Calculated properties

With rev-vdW-DF2, we obtain for Mo3S4SeTe (Cm) (at 2 GPa) a calculated smallest valence-to-conduction band gap at the same k-point of 1.301 eV.

With GW (G₀W₀@LDA), we obtain for AlN (Fm-3m) (-3% biaxial strain in the (110) plane) a calculated band-gap energy of 5.69 eV. In the lab, unstrained AlN (wurtzite, P63mc) shows a band gap of 6.28 eV (300 K).